Calculated properties

Within SOGGA11, a neutral Hf interstitial in HfTe (space group P-6m2) (36-atom cell, Te-rich) (remark: doubtful: it includes the strain energy of another functional's geometry) is found to have a defect formation enthalpy ΔH$_{f}$ of 7.95 eV.
Neutral N on the P site (N$_\text{P}$) (site 2 of 3) in In$_{6}$NP$_{3}$As$_{2}$ (space group Cm, no. 8) (36-atom cell, chemical potentials of the pure elements) was studied in DFT-PBEsol, where its defect formation enthalpy ΔH$_{f}$ equals 1.21 eV.
Within DFT-r2SCAN, a neutral Mo vacancy (site 1 of 2) in Ta3Mo2 (space group P4/mmm) (40-atom cell, Ta-rich) is found to have a defect formation enthalpy ΔH$_{f}$ of 3.00 eV.
Within SCAN+rVV10, a neutral vacancy on the O sublattice (V$_\text{O}$) in Cd$_{2}$OS (space group Cmc2$_{1}$, no. 36) (32-atom cell, chemical potentials of the pure elements) (remark: doubtful: it includes the strain energy of another functional's geometry) is found to have a defect formation enthalpy ΔH$_{f}$ of 2.87 eV.
A neutral Mg-on-Rh antisite in Mg4Rh2Ag3 (space group P-3m1) (36-atom cell, from the pure elements) was studied in DFT-r2SCAN, where its defect formation enthalpy ΔH$_{f}$ equals 1.16 eV.
Within DFT-PBEsol, a neutral vacancy on the Al sublattice (V$_\text{Al}$) (site 1 of 2) in Nb-Al-Sn compound Nb$_{12}$Al$_{3}$Sn (space group Pmmm, no. 47) (32-atom cell, chemical potentials of the pure elements) is found to have a defect formation enthalpy ΔH$_{f}$ of 4.01 eV.
A neutral vacancy on the P sublattice (V$_\text{P}$) in palladium zinc phosphide Pd$_{8}$Zn$_{2}$P (space group P4/mmm, no. 123) (44-atom cell, chemical potentials of the pure elements) was studied in MACE-MPA-0 (machine-learned potential), where its defect formation enthalpy ΔH$_{f}$ equals 3.08 eV.
Within mBEEF, a neutral vacancy on the Ge sublattice (V$_\text{Ge}$) in strontium magnesium gallium germanide SrMgGaGe$_{2}$ (space group I$\bar{4}$m2, no. 119) (25-atom cell, chemical potentials of the pure elements) (remark: doubtful: it includes the strain energy of another functional's geometry) is found to have a defect formation enthalpy ΔH$_{f}$ of 0.48 eV.
Within PET-OMat-S (machine-learned potential), a neutral vacancy on the Ge sublattice (V$_\text{Ge}$) (site 2 of 6) in Ge$_{5}$Si (space group C2, no. 5) (48-atom simulation cell, Si-rich chemical potentials) is found to have a defect formation enthalpy ΔH$_{f}$ of 2.43 eV.
Within DFT-PBEsol, a neutral vacancy on the Te sublattice (V$_\text{Te}$) (next to 2 Cd and 2 Mg) in magnesium cadmium zinc telluride Mg$_{2}$CdZnTe$_{4}$ (space group Pmm2, no. 25) (32-atom cell, chemical potentials of the pure elements) is found to have a defect formation enthalpy ΔH$_{f}$ of 2.63 eV.
Within MACE-MPA-0 (machine-learned potential), a neutral Cs vacancy in CsRb2Au3As2 (space group R-3m) (32-atom cell, from the pure elements) is found to have a defect formation enthalpy ΔH$_{f}$ of 0.95 eV.
Within DFT-r2SCAN, a neutral Ru-on-Nb antisite in Nb2RuIr9 (space group P4/mmm) (48-atom cell, from the pure elements) is found to have a defect formation enthalpy ΔH$_{f}$ of 2.78 eV.
Neutral Te on the Mo site (Te$_\text{Mo}$) (site 1 of 3) in TaMo$_{3}$Se$_{6}$Te$_{2}$ (space group Cm, no. 8) (24-atom cell, chemical potentials of the pure elements) was studied in r²SCAN+rVV10, where its defect formation enthalpy ΔH$_{f}$ equals 4.15 eV.
A neutral vacancy on the Ba sublattice (V$_\text{Ba}$) (8-fold site) in Ba-Bi compound Ba$_{2}$Bi (space group I4/mmm, no. 139) (30-atom simulation cell, Bi-rich chemical potentials) was studied in DFT-PBEsol, where its defect formation enthalpy ΔH$_{f}$ equals -0.88 eV.
Within DFT-r2SCAN, a neutral vacancy on the Ga sublattice (V$_\text{Ga}$) in zirconium gallium antimonide Zr$_{10}$Ga$_{3}$Sb$_{3}$ (space group P$\bar{6}$2m, no. 189) (32-atom cell, chemical potentials of the pure elements) is found to have a defect formation enthalpy ΔH$_{f}$ of 3.83 eV.
A neutral vacancy on the Ge sublattice (V$_\text{Ge}$) in SnGeSi$_{10}$ (space group P3m1, no. 156) (48-atom cell, chemical potentials of the pure elements) was studied in r²SCAN+rVV10, where its defect formation enthalpy ΔH$_{f}$ equals 3.44 eV.
Within HSE06+D3(BJ), a neutral vacancy on the Te sublattice (V$_\text{Te}$) (site 8 of 8) in Ti$_{2}$Pd$_{3}$Te$_{8}$Se$_{2}$ (space group P3m1, no. 156) (45-atom cell, chemical potentials of the pure elements) (remark: doubtful: it includes the strain energy of another functional's geometry) is found to have a defect formation enthalpy ΔH$_{f}$ of 2.41 eV.
A neutral native Sc interstitial (Sc$_\text{i}$) in Y-Sc compound Y$_{5}$Sc$_{3}$ (space group P4mm, no. 99) (32-atom simulation cell, Sc-rich chemical potentials) was studied in r²SCAN+SOC (remark: doubtful: it includes the strain energy of another functional's geometry), where its defect formation enthalpy ΔH$_{f}$ equals 1.16 eV.
Within DFT-PBEsol, a neutral vacancy on the Na sublattice (V$_\text{Na}$) in NaSrBO$_{3}$ (space group P2$_{1}$/c, no. 14) (48-atom cell, chemical potentials of the pure elements) is found to have a defect formation enthalpy ΔH$_{f}$ of 3.68 eV.
A neutral vacancy on the Co sublattice (V$_\text{Co}$) in Ti-Co-Al compound TiCoAl$_{4}$ (space group Amm2, no. 38) (36-atom cell, chemical potentials of the pure elements) was studied in DFT-PBEsol, where its defect formation enthalpy ΔH$_{f}$ equals 1.51 eV.
Neutral Te on the S site (Te$_\text{S}$) (site 5 of 5) in Nb$_{2}$W$_{2}$S$_{5}$Te$_{3}$ (space group P3m1, no. 156) (36-atom cell, chemical potentials of the pure elements) was studied in optB88-vdW (remark: doubtful: it includes the strain energy of another functional's geometry), where its defect formation enthalpy ΔH$_{f}$ equals 1.47 eV.
Within MACE-MPA-0 (machine-learned potential), a neutral Si vacancy (next to 1 Co, 3 Ni, 3 Pt and 3 Si) in CoPtNiSi3 (space group R3m) (24-atom cell, from the pure elements) is found to have a defect formation enthalpy ΔH$_{f}$ of 2.00 eV.
Within PET-OMat-S (machine-learned potential), a neutral Ta vacancy (13-fold site) in Ta3Cr (space group P4/mmm) (32-atom cell, Cr-rich) is found to have a defect formation enthalpy ΔH$_{f}$ of 3.39 eV.
A neutral N vacancy (site 4 of 7) in Y2Sc4InN7 (space group Imm2) (28-atom cell, from the pure elements) was studied in DFT-r2SCAN, where its defect formation enthalpy ΔH$_{f}$ equals 4.07 eV.
A neutral vacancy on the Ni sublattice (V$_\text{Ni}$) (site 2 of 5) in ordered Ni$_{2}$Ge$_{0.75}$Si$_{0.25}$ (space group Imm2, no. 44) (36-atom cell, chemical potentials of the pure elements) was studied in DFT-PBEsol, where its defect formation enthalpy ΔH$_{f}$ equals 0.42 eV.
Within DFT-HSE06, a neutral vacancy on the Mg sublattice (V$_\text{Mg}$) in magnesium rhodium cobalt boride Mg$_{2}$Rh$_{5}$CoB$_{2}$ (space group P4/mbm, no. 127) (40-atom cell, chemical potentials of the pure elements) (remark: doubtful: it includes the strain energy of another functional's geometry) is found to have a defect formation enthalpy ΔH$_{f}$ of 3.40 eV.
Within MACE-MPA-0 (machine-learned potential), a neutral vacancy on the W sublattice (V$_\text{W}$) in Nb-W-Mo compound NbW$_{2}$Mo$_{5}$ (space group I4/mmm, no. 139) (32-atom cell, chemical potentials of the pure elements) is found to have a defect formation enthalpy ΔH$_{f}$ of 3.50 eV.
A neutral vacancy on the Cl sublattice (V$_\text{Cl}$) (1-fold site) in TaCl$_{3}$Br (space group Immm, no. 71) (30-atom cell, chemical potentials of the pure elements) was studied in rVV10, where its defect formation enthalpy ΔH$_{f}$ equals 3.04 eV.
Within DFT (LDA), neutral Ba on the Na site (Ba$_\text{Na}$) (8-fold site) in sodium barium nitride Na$_{16}$Ba$_{6}$N (space group Im$\bar{3}$m, no. 229) (46-atom cell, chemical potentials of the pure elements) (remark: doubtful: it includes the strain energy of another functional's geometry) is found to have a defect formation enthalpy ΔH$_{f}$ of 0.13 eV.
A neutral U vacancy in UCdO4 (space group Cmmm) (24-atom cell, from the pure elements) was studied in mBEEF (remark: doubtful: it includes the strain energy of another functional's geometry), where its defect formation enthalpy ΔH$_{f}$ equals 20.42 eV.
Within SevenNet-l3i5 (machine-learned potential), a neutral interstitial Ar atom (Ar$_\text{i}$) in Hg$_{2}$Zn$_{2}$OF$_{6}$ (space group Fd$\bar{3}$m, no. 227) (44-atom cell, chemical potentials of the pure elements) is found to have a defect formation enthalpy ΔH$_{f}$ of 0.99 eV.
A neutral vacancy on the Te sublattice (V$_\text{Te}$) in yttrium nickel telluride Y$_{2}$Ni$_{2}$Te (space group P$\bar{6}$m2, no. 187) (35-atom cell, chemical potentials of the pure elements) was studied in r²SCAN+rVV10 (remark: doubtful: it includes the strain energy of another functional's geometry), where its defect formation enthalpy ΔH$_{f}$ equals 3.60 eV.